Simulation summary

According to PBEsol on r2SCAN+rVV10 geometries, a parallel-plate capacitor of wurtzite-type AlN(0001) with both Pt(111) plates grounded (8 cation planes thick, fcc Pt strained to fit the film, abrupt single-domain model, with 1/3 N removed and 1/3 O added for each outermost cation at its top interface, at the top electrode) (remark: the same calculation in r2SCAN+rVV10 missed its lab check; an electrode reconstructed; includes any change in the interface's bonding) has a change in the interfacial barrier E<sub>C</sub> − E<sub>F</sub> on ferroelectric switching (P away from minus toward the electrode) of 0.63 eV.
According to DLPNO-CCSD(T)/CBS//B3LYP-D4 plus ωB97M-V/SMD solvation, the aqueous oxidation of the Si-H bond of Si(OH)3-H by H2O2 with NH3 (3 further explicit waters, etchant at 1 mol/L, its parts already together, multistep oxidation) (remark: this method missed its lab check; the change with temperature is unreliable) has a log10 of the Eyring rate constant per bond (s⁻¹) at 80 °C and 1 M preassociated etchant of -0.1.
At the RPBE//rev-vdW-DF2 level, CH<sub>3</sub>CH<sub>2</sub>OH* → CH<sub>2</sub>CH<sub>2</sub>OH* + H*, Rh(111), 2.5 Me-amd nm⁻² precoverage (1.57 nm² cell, Me-amd: N,N'-dimethylacetamidinate) (remark: the reactant is unbound in this method, so this means little) shows a transition-state energy relative to the adsorbed reactant of 1.11 eV.
According to r2SCAN+rVV10, a neutral Ca atom on Al's site in pristine AlN(11-20) (slab area 1.07 nm² per cell) has a mean length of the Ca atom's bonds to the host (in the fifth atomic layer) of 2.34 Å.
According to HSE06 on r2SCAN geometries, an O atom (bonded to 2 In, 1 Ga and 1 Zn at 2.00 to 2.29 Å) in amorphous In-Ga-Zn oxide (In:Ga:Zn = 3:1:1) (defect-free, quenched sample 8) (remark: such values missed their lab check; a learned potential made the glass) has a ¹⁷O quadrupole coupling C_Q (eQV_zz/h) of 2.81 MHz.
According to r2SCAN meta-GGA, a pair made of N incorporated on the P sublattice and Mg incorporated on the Ga sublattice in GaP (minimum-energy configuration at every charge state) (remark: not checked against measurements) has a lowest diagonal component of the elastic dipole tensor in its principal axes, for charge state -1 and a Fermi level at the valence band edge (positive if it swells the crystal) of -9.6 eV, an intermediate principal double-force moment of the defect (elastic dipole, positive = expansive), charge -1, Fermi level at the top of the valence band of -9.6 eV and an elastic dipole tensor, max. principal value (q = -1, E<sub>F</sub> at VBM, > 0 for expansion) of -6.9 eV.
According to HSE06 hybrid DFT, a pair made of an interstitial H atom and N incorporated on the O sublattice in MgO (charge -1, spin 1/2, about Cs symmetry, nucleus: Mg with 1 H at 1.87 Å and 6 O at 2.07 to 2.19 Å, 1.87 Å from the atom with the most spin) (remark: this charge is never the stable one) has a C<sub>Q</sub>(²⁵Mg) of -1.74 MHz, a η<sub>EFG</sub> of 0.21, a local spin population from Voronoi analysis of -0.001 electrons, a net s-electron spin within the atom's projector augmented-wave sphere of -0.001 electrons and a d-projected spin magnetization within the atom's PAW sphere of 0.002 electrons.
At the r2SCAN+rVV10 level, B4 ZnO with 1 Be_Zn per 16 f.u. (stress-relaxed, Pm phase) (remark: not checked against measurements; the wurtzite cell's phonons weren't tested) shows a mean Zn–X distance (X = bonded atom) of 1.967 Å, an ECN of Zn of 4, a mean Be–X distance (X = bonded atom) of 1.695 Å and an ECN of Be of 4.
At the ωB97M-V/SMD//B3LYP-D4 with no outer waters level, Co(C<sub>3</sub>H<sub>4</sub>N<sub>2</sub>)<sub>2</sub>(H<sub>2</sub>O)<sub>4</sub>³⁺ (aq) (octahedral, singlet, ligand bound by 2 ring N, protonated at ring N ×2; ligand, in any protonation state: pyrazole) shows a Wiberg bond index between Co and the ring N of the ligand of 0.47, a minimum Co–water Wiberg bond order of 0.29 and a largest Co–O(water) Wiberg bond index of 0.36.
At the r2SCAN meta-GGA level, an O atom (bonded to 1 In, 1 Ga and 2 Zn; 3.29 Å from the defect) at an O vacancy with one H 4.0 Å away (charge -1; as H on metal; the missing O was bonded to 2 In and 2 Zn; the metals nearest to the vacant site are In at 1.3 Å, In at 1.7 Å, In at 2.8 Å, Zn at 3.8 Å and Ga at 3.8 Å) in amorphous oxide with a metal composition of In:Ga:Zn = 3:1:2 (remark: such values missed their lab check; a learned potential made the glass; metals trap two of the electrons, and in HSE06 such forms are almost never as stable as charge +1) shows a ¹⁷O quadrupole coupling C_Q (eQV_zz/h) of 2.76 MHz and a quadrupolar asymmetry of 0.76.
According to r2SCAN ΔSCF on r2SCAN+rVV10 geometries, a C atom (in C2H5S; bonded to 2 H, C and S) of reacted EtSH (split into C2H5S (on W) and H (on W)) on p(2×1)-O/W(110) (0.5 ML, threefold hollow) (θ = 0.88 nm⁻²) (remark: its lab check passed, but had no case like this; other products may be lower) has a binding energy of the C 1s photoemission line (zero at the Fermi level, calibrated using one measured line) of 284.71 eV.
According to RPBE, interstitial O next to a vacancy of Zr in Zr2Si [I4/mcm] (remark: not checked against measurements) has an E<sub>f</sub> − E<sub>f</sub>,min for O sites, Zr-rich limit bounded by zero native defect formation energy of 4.00 eV, an E<sub>f</sub> − E<sub>f</sub>,min for O sites, Si-rich limit bounded by zero native defect formation energy of 2.17 eV and a defect formation energy relative to the lowest-energy O site, with chemical potentials halfway between their extremes of 3.08 eV.